Calculated properties

Crystal  Symmetry  Functional  Result
Al7 Cs2 Ge3 Ir4 Ru8 Si2  I4/mmm  r²SCAN+rVV10  crystallographic density D$_x$ 9.11 g/cc; E$_{compound}$ − E$_{competing}$ phases 89 meV per atom; cohesive energy 5.75 eV atom⁻¹; N(E$_F$) 0.51 per eV per atom
Hg1 Te8 Zn7  F-43m  r²SCAN+rVV10  crystallographic density D$_x$ 6.02 g/cc; E$_{compound}$ − E$_{competing}$ phases 8 meV per atom; cohesive energy 2.49 eV atom⁻¹
Ac2GaN3  P21/c  r²SCAN+rVV10  crystallographic density D$_x$ 9.11 g/cc; E$_{compound}$ − E$_{competing}$ phases 23 meV per atom; cohesive energy 5.38 eV atom⁻¹
Zr4GaPb2N2  P3m1  r2SCAN meta-GGA  crystallographic density D$_x$ 8.72 g/cc; E$_{compound}$ − E$_{competing}$ phases 119 meV per atom; cohesive energy 5.54 eV atom⁻¹; N(E$_F$) 0.46 per eV per atom
PdAlTe2  R-3m  r²SCAN+rVV10  crystallographic density D$_x$ 6.63 g/cc; E$_{compound}$ − E$_{competing}$ phases 168 meV per atom; cohesive energy 3.67 eV atom⁻¹; N(E$_F$) 0.46 per eV per atom
Mo1 O4 Pt1  C2/c  r²SCAN+U  crystallographic density D$_x$ 6.00 g/cc; E$_{compound}$ − E$_{competing}$ phases 84 meV per atom
As1 Sn1 V3 W13  Amm2  r2SCAN meta-GGA  crystallographic density D$_x$ 15.58 g/cc; E$_{compound}$ − E$_{competing}$ phases 83 meV per atom; cohesive energy 6.91 eV atom⁻¹; N(E$_F$) 0.47 per eV per atom
Gd1 Ge30 Li1 Se8 Te24  Cm  r²SCAN+rVV10  crystallographic density D$_x$ 5.96 g/cc; E$_{compound}$ − E$_{competing}$ phases 53 meV per atom; cohesive energy 3.44 eV atom⁻¹